| Formula | System | Method | Remark | Result |
|---|---|---|---|---|
| aqueous conversion of [Fe(H2P2O7)(H2O)4]⁺ (octahedral, sextet, ligand bound by 2 phosphoryl O, protonated at phosphoryl O ×2) to [Fe(H2P2O7)(H2O)5]⁺ (octahedral, sextet, ligand bound by 1 phosphoryl O, protonated at phosphoryl O ×2) | balanced by liquid water; ligand, in any protonation state: pyrophosphate | LC-ωPBE-D3(BJ)/SMD//B3LYP-D4 with no outer waters | not checked against measurements | standard Gibbs free energy change at 25 °C 11.7 kJ mol⁻¹ |
| gas-phase reaction As(OiPr)3 → AsH(OiPr)2 + Me2CO | - | transition-state theory on ωB97M-V//PBE0-D3(BJ) | not checked against measurements | log10[k∞(200 °C)/s⁻¹] -10.1; log10[k∞(300 °C)/s⁻¹] -6.1; log10[k∞(400 °C)/s⁻¹] -3.2 |